Within rev-vdW-DF2, Cl adatom on Al-terminated θ-CuAl2(001) with 5.5 Cu per nm² preadsorbed (1.46 nm² cell) (remark: this method missed its lab check on clean surfaces; the layer has a lower arrangement that the search missed) is found to have an Ead (negative = bound) of -3.98 eV and a coverage-induced change in adsorption energy from the clean surface (positive if weaker) of -0.08 eV.
Within r²SCAN+rVV10, Mo(CO)6 on clean Ti(0001) (coverage 0.84 per nm², intact) (remark: this method missed its lab check; may include a change of the slab's magnetic state; the slab's magnetism is unchecked; the slab's magnetism is probably much exaggerated; at best metastable, as a reacted form is lower in r2SCAN+rVV10) is found to have an energy of adsorption, negative when adsorption is favorable of -11.40 eV.